When gallium antimonide (biaxial ε_∥ = -1%, (001) plane) is calculated with DFT (PBE), the energy relative to the unstrained cell is 1.577 meV/atom and the mean in-plane stress, positive in tension is -0.794 GPa.
When ordered Al₀.₇₅Ga₀.₂₅Sb (P4̄3m, no. 215) (biaxial ε_∥ = +2%, (001) plane) is calculated with DFT (PBE), the energy relative to the unstrained cell is 5.826 meV/atom and the mean in-plane stress, positive in tension is 1.495 GPa.
When Mg₂CdCaSe₄ (Cm, no. 8) (biaxial ε_∥ = +1%, (001) plane) is calculated with SevenNet-l3i5 (machine-learned potential), the energy relative to the unstrained cell is 0.960 meV/atom and the mean in-plane stress, positive in tension is 0.516 GPa.
When HfPtS₄ (P2/m, no. 10) (+3% uniaxial deformation along [100]) is calculated with PET-MAD-S 1.6+D3(BJ) (machine-learned potential), the energy relative to the unstrained cell is 1.570 meV/atom and the uniaxial stress, positive in tension is 0.736 GPa.
We ran PET-OMat-S (machine-learned potential) on SrZrSi2 (Amm2) (+1% biaxial strain in the (001) plane) and found that its energy relative to the unstrained cell is 2.019 meV/atom and its mean in-plane stress, positive in tension is 1.356 GPa.
We ran DFT (PBE) on LiAuTe (Fddd, no. 70) (+3% uniaxial deformation along [010]) and found that its energy relative to the unstrained cell is 0.959 meV/atom and its uniaxial stress, positive in tension is 0.393 GPa.
When Rb₄PtPdF₁₂ (R3̄m, no. 166) (biaxial ε_∥ = -1.6%, (0001) plane) is calculated with DFT (PBE), the energy relative to the unstrained cell is 0.929 meV/atom and the mean in-plane stress, positive in tension is -0.443 GPa.
We ran PET-OMat-S (machine-learned potential) on Ag7In5 (Imm2) (+1.6% uniaxial strain along [100]) and found that its energy relative to the unstrained cell is 0.525 meV/atom and its uniaxial stress, positive in tension is 0.487 GPa.
When MnFe2Ni9 (P4/mmm) (+1% biaxial strain in the (001) plane, other dimensions held) is calculated with MEAM (force field), the energy relative to the unstrained cell is 2.758 meV/atom and the mean in-plane stress, positive in tension is 3.835 GPa.
We ran Stillinger-Weber (force field) on cinnabar-type cadmium telluride (biaxial ε_∥ = -1.5%, (0001) plane) and found that its energy relative to the unstrained cell is 1.746 meV/atom and its mean in-plane stress, positive in tension is -0.574 GPa.
We ran DFT (r2SCAN) on zinc-blende BeS (F-43m) (+1.5% uniaxial strain along [001], other dimensions held) and found that its energy relative to the unstrained cell is 1.538 meV/atom and its uniaxial stress, positive in tension is 2.410 GPa.
We ran MACE-MPA-0 (machine-learned potential) on perovskite yttrium chromite (sheared by +1.2% between the [100] and [001] axes) (remark: not the ground state) and found that its energy relative to the unstrained cell is 0.506 meV/atom and its shear stress is 1.180 GPa.